Computed values

[DFT-PBEsol] Ag3LiNa2C6 (R32), ε_[11-20] = +0.75%, uniaxial: lowest Γ-point phonon frequency excluding acoustic modes (imaginary reported as negative) = 33.40 cm⁻¹, ⟨ε∞⟩ = 3.839, zero-frequency electronic refractive index (directional average) = 1.959
[DFT (r2SCAN)] Sn2ZrTiSb2 (P4mm): lowest Γ-point phonon frequency excluding acoustic modes (imaginary reported as negative) = 72.85 cm⁻¹
[DFT-PBEsol] TiRuCN (R-3m): ΔEf = -0.32 eV atom⁻¹
[optB86b-vdW] Ga2In2SSe3 (Pm) (remark: doubtful: it includes the strain energy of another functional's geometry): ΔEf = -0.54 eV atom⁻¹